Compound	Symmetry	System	Theory	Remark	Result
MgHf2O5	Cmcm, No. 63	(001)-oriented surface, thickness t = 15.5 Å	r2SCAN	-	computed VBM–CBM gap 4.22 eV
La2AuGa7	P-4m2, No. 115	Ag substitutional on Au (Ag_Au), 1 in every 4 substituted	r2SCAN	-	lattice parameter a 4.410 Å; length of lattice vector c 10.47 Å; average nearest-neighbor distance at the 4-coordinate dopant site 2.616 Å; change in average atomic volume 0.051 %
RuBiSb	P2_1/c, No. 14	(100)-oriented surface, thickness t = 11.4 Å	MACE-MPA-0 (machine-learned potential)	-	surface energy per unit area 0.67 J/m^2
CaCuZnAl	R3m, No. 160	(11-20)-oriented surface, thickness t = 8.5 Å	r2SCAN	-	mean NN distance 2.577 Å; slab thickness between the outermost nuclei 6.521 Å; shortest interatomic distance d_min 2.408 Å
ZrSnS2Se2	P-1	Ga substituting for Sn, 1 in 4	r2SCAN+rVV10	-	substitution energy E_sub 0.53 eV
calcite (calcium carbonate)	-	P substitutional on O (P_O), 1 in every 24 substituted	r2SCAN	-	net spin magnetisation per cell 1 μB; largest single-site spin moment (m_max) 0.235 μB
Pd6Au5Al	Immm	neutral Pd vacancy (next to 1 Al, 7 Au and 5 Pd), 24-atom cell, from the pure elements	optPBE-vdW	doubtful: it includes the strain energy of another functional's geometry	formation enthalpy 0.62 eV
MnPd6Bi	P4/mmm, No. 123	-	TASK	-	net spin moment 0.63 Bohr magnetons per atom
BaSr2Zn	P4mm, No. 99	(110)-oriented surface, thickness t = 11.4 Å	vdW-DF-cx	doubtful: it includes the strain energy of another functional's geometry	surface energy per unit area 0.70 J/m^2
NiPtAl4	P4/mmm, No. 123	-	PBEsol+DMFT	-	computed VBM–CBM gap 0.00 eV
γ-CuTi-type TiAg	-	Na substitutional on Ti (Na_Ti), 1 in every 16 substituted	PBEsol	-	substitution energy E_sub 2.66 eV
Sc5SnTe5	C2/m, No. 12	(100)-oriented surface, thickness t = 12.2 Å	r2SCAN	-	E_vac − E_F 3.89 eV